Calculated properties

Within r2SCAN+rVV10//rev-vdW-DF2, the reaction Cu(hfac)(cod)* → Cu(cyclo[CH2CH2CHCHCH2CHCHCH])(hfac)* + H* on Al-terminated θ-CuAl2(001) precovered with 13.7 H per nm² (1.83 nm² cell, cod: 1,5-cyclooctadiene, hfac: hexafluoroacetylacetonate) (remark: the same calculation in rev-vdW-DF2 missed its lab check on clean surfaces' barriers; the surface itself rearranges; the layer rearranges into a higher form than its reference, and a lower one may exist; may include a further rebuilding of the surface; any barrier to entering the layer is left out) is found to have a saddle-point energy with respect to the gaseous reactant of -1.38 eV.
The reaction Si-O + H2 → Si-H + H-O of one molecule with one Si-O bond in borosilicate glass with four B to 15 Si (modelled as Si30B8O72) (at one 1.63 Å bond picked for a low transition state and for a low product, with the attacked Si bonded to 4 O, and the leaving O to 1 B and 1 Si at an angle of 137° to the bond, at the transition state) was studied in r2SCAN+rVV10 (remark: the glass is a bond-switching model), where its magnitude of the imaginary frequency with all other glass atoms fixed equals 1101 1/cm, its d(Si–O) between the attacked and leaving atoms equals 1.90 Å, its Si(attacked)–H(attacking, from the molecule) distance equals 1.70 Å, its distance between the attacking H of the molecule and the transferred H equals 0.99 Å and its distance of the transferred hydrogen atom from the leaving oxygen atom equals 1.25 Å.
Within r2SCAN+rVV10, initially clean Ag(111) after adsorption of 27.8 H atoms per nm² (0.86 nm^2 surface supercell) (remark: a rebuilt layer, which a real surface needn't reach; this method missed its lab check on level shifts) is found to have a φ of 5.03 eV and a work function change upon surface modification of 0.53 eV.
Within PBEsol ΔSCF on HSE06 geometries, a Si atom (bonded to 3 Si at 2.35 to 2.36 Å; 0.0 Å from the defect's centre; 0.7 Å into the Si from the interface) at a Si dangling bond (backed by three Si, a centre of the Pb family) (charge -1; 0.7 Å into the Si from the interface) in a stack of Si(111)–SiO2 interface (remark: atoms' shifts narrowly missed their lab check; one small model of the interface; the frozen core made Si's shifts 12% too large in test molecules) is found to have a Si 2p core-level binding-energy shift ΔEB from the average peak position inside the pristine silicon of -1.37 eV, a ΔE_init(Si 2p) relative to the mean binding energy inside the defect-free Si of -1.36 eV and a ΔBE(Si 2p), final-state term, w.r.t. mean line inside defect-free Si of -0.01 eV.
O vacancy with added H near the amorphous ZrO2/amorphous SiO2 interface (1.2 Å deep in a-ZrO2, measured from interface 1) was studied in HISS (remark: one site in one model; the defect moves or rebonds away from this site; a lower structure may be missing; the passivant doesn't stay bonded at the defect; includes a wider rearrangement of the stack; an unsure charge correction; its depth differs with its charge; not checked against measurements), where its H binding energy with EF at the valence band edge of a-ZrO2 (free-atom reference, positive = bound) equals 6.49 eV and its Eb(H) at EF = midgap of a-ZrO2 (vs. free H atom, Eb > 0 means bound) equals 3.57 eV.
Within r2SCAN+rVV10, arsenic-site nickel (Ni_As) in α-As2Te3 [No. 12] (Wyckoff letter i, multiplicity 4, bonded to 6 Te, mean bond length 2.88 Å) (remark: this charge state isn't settled) is found to have a nickel Bader net charge at a total defect charge of -1 of 0.39 e.
Within r²SCAN, diffusion of interstitial carbon in tetragonal RuO2 [No. 136] (top of the minimum-energy path for diffusion along [001], 2 O in the first coordination shell of C) (remark: run without spin, though r2SCAN would give the crystal moments) is found to have a net Bader charge of carbon of 1.56 e and a C Bader volume of 3.8 Å^3.
Within ωB97M(2) with measured sublimation enthalpies, the reaction CoCp2(g) + CH3CH(CH3)OH(g) → Co(s) + 2 CpH(g) + CH3C(CH3)O(g) (remark: the same calculation in ωB97M-V missed its lab check) is found to have a reaction enthalpy ΔH at T = 298 K of 1.56 eV.